AuCu2Zn [I-4m2], (100) surface, 3.8 Å film by DFT (PBEsol) => work function 4.7 eV
MgNbRuAl [F-43m, no. 216], (110) slab, 13.3-Å-thick slab by DFT (PBEsol) => work function 4.2 eV
Ti4RhCo [P4/mmm, no. 123], (110) slab, 8.5-Å-thick slab by r²SCAN+rVV10 => work function 4.3 eV
Pt2Te [P63/mmc, no. 194], (0001) slab, 13.0-Å-thick slab by r²SCAN+SOC => work function 4.9 eV